Calculated properties

r2SCAN run on TaNbSe8 (P422), (100) surface, 5.9 Å film finished: work function φ = 4.3 eV